I elimination from adsorbed SiH2I2 to adsorbed SiH2I on Si-terminated IrSi(011) (lattice axes b < a < c) carrying 5.1 F/nm², in-plane cell area 1.57 nm²
functional: optB88-vdW//rev-vdW-DF2
remark: the same calculation in rev-vdW-DF2 missed its lab check on clean surfaces' barriers; a bond is so stretched that an adsorbate may be little more than its pieces; an adsorbed state may be short-lived
reverse activation energy relative to the separately adsorbed products: 2.30 eV